Calculations on methoxo(methyl)bis(methylcyclopentadienyl)hafnium adsorbed on a full inhibitor layer of acetylacetone (enol) (bound by Hacac + OH* → C5H7O2* + H2O; 3.3 per nm²) on a-HfO2 (6.7 OH/nm²) (1.19 nm² surface unit cell, gas-phase pressure of 10 Pa) with transition-state theory on rev-vdW-DF2//r²SCAN+rVV10 (remark: not checked against measurements; one patch of a glass that a learned potential made; with estimated vibrations) yield a base-10 logarithm of the equilibrium fractional coverage of the intact adsorbate at 250 °C, without reactions of -9.3.
Calculations on the Al(Si)-O(i) associate in Si (+1 charge state, C_2v configuration) with PBEsol at r²SCAN's lattice yield an O-Al bond distance at the defect in the 64-site cell with one k-point of 1.811 angstrom.
With rev-vdW-DF2, we obtain for NH2NH* on the Mo/N-terminated β-Mo2N(001) surface a net charge of the adsorbed species by Bader analysis of -0.47 e, a work function change upon adsorption at one adsorbate per 1.08 nm² of -0.67 eV and a harmonic ν_max of the adsorbate of 3333 cm-1.
Calculations on the reaction O-HfCl3* + MeOH → O-HfCl2(OMe)* + HCl (co-reactant's ligand exchange; following O-H* + HfCl4 → O-HfCl3* + HCl; the grafted Hf is bonded to one O and one OH of the surface) on OH-terminated α-cristobalite SiO2(101), 4.9 single SiOH/nm² (lateral cell area of 1.63 nm²) with rev-vdW-DF2//r²SCAN+rVV10 (remark: r2SCAN+rVV10 missed its lab check on barriers) yield an activation barrier relative to the adsorbed state of 0.96 eV, a ΔE_TS with reactants at infinite separation as reference of -0.12 eV, a backward barrier from the adsorbed products of 0.11 eV and an overall activation energy, largest rise from any state to a later one, with desorption included of 1.20 eV.